DFT results

* BaIn2Se2Te2 (Cccm, No. 66): r²SCAN+D3(BJ)-ATM CBM effective mass 0.36 m₀
* ScAuO2 (P63/mmc, No. 194), +1% isotropic strain within the (0001) plane: DFT (PBEsol) (remark: doubtful) CBM effective mass 0.77 m₀
* K2Na2SeTe (P4mm): r2SCAN meta-GGA CBM effective mass 0.26 m₀
* Sc3SbSe2Te4 (R3m): N12 (remark: doubtful: the gap is so narrow that the bands may be inverted) CBM effective mass 0.76 m₀
* YSbO2F2 (P-4m2, No. 115): DFT (PBEsol) CBM effective mass 0.45 m₀
* Rb2SnHg2Te4 (C2/m, No. 12): DFT (PBEsol) (remark: doubtful: the gap is so narrow that the bands may be inverted) CBM effective mass 0.21 m₀
* Hf2CN4 (P-3m1, No. 164): DFT-LDA CBM effective mass 1.16 m₀
* AgCuIn2Se4 (I-42m, No. 121): HSE06 hybrid DFT CBM effective mass 0.07 m₀
* KLiTe (P-6m2, No. 187): r2SCAN meta-GGA CBM effective mass 0.29 m₀
* CsRbK2Br4 (P2/m, No. 10): DFT (PBEsol) CBM effective mass 0.37 m₀
* Pb2AlNbO6 (I4/m, No. 87): optPBE-vdW CBM effective mass 0.64 m₀
* MgGe3O4 (I4mm, No. 107): rVV10 CBM effective mass 0.89 m₀
* B3N2As (R32, No. 155): rev-vdW-DF2 CBM effective mass 0.89 m₀
* RbNa2As (Fm-3m, No. 225): TASK CBM effective mass 0.21 m₀
* Sn2HfSiO8 (Cmm2, No. 35): r2SCAN meta-GGA CBM effective mass 0.34 m₀
* In3Al3PAs5 (P3m1, No. 156): DFT (PBEsol) CBM effective mass 0.06 m₀
* AgInSe2O8 (C2/m, No. 12): DFT (PBEsol) CBM effective mass 0.40 m₀
* SrAuF5 (P-1, No. 2): DFT (PBEsol) (remark: doubtful) CBM effective mass 2.08 m₀
* PbInFeF6 (P3m1, No. 156): r²SCAN+rVV10 (remark: doubtful) CBM effective mass 8.23 m₀
* SnB2O3H2 (P31m, No. 157): r2SCAN meta-GGA CBM effective mass 1.26 m₀
* YScIn2N4 (R3m, No. 160): vdW-DF-cx CBM effective mass 0.38 m₀
* CdHg2Zn2Te5 (R3m): mTASK CBM effective mass 0.07 m₀
* Be2PN3 (Cmc21): GLLB-SC CBM effective mass 0.58 m₀
* ZnTiF6 (Fm-3m, No. 225): DFT (PBEsol) (remark: doubtful) CBM effective mass 6.53 m₀
* Cu2CdSnS2Te2 (C2, No. 5): HSE06 hybrid DFT CBM effective mass 0.11 m₀
* MgBiSbF8 (Cm, No. 8): r²SCAN+D4+SOC CBM effective mass 2.52 m₀
* Al4BAs5 (R3m, No. 160): DFT (PBEsol) CBM effective mass 0.10 m₀
* Y4Te3SeF4 (Cm, No. 8): r2SCAN meta-GGA (remark: doubtful) CBM effective mass 0.48 m₀
* YBiS3 (P21/m, No. 11): r2SCAN meta-GGA CBM effective mass 0.65 m₀
* SrPdF6 (R-3m): r2SCAN meta-GGA (remark: doubtful) CBM effective mass 1.55 m₀
* Ge4RuP4 (P1, No. 1): r2SCAN meta-GGA (remark: doubtful) CBM effective mass 0.25 m₀
* ScInN2 (P3m1): DFT (PBEsol) CBM effective mass 0.20 m₀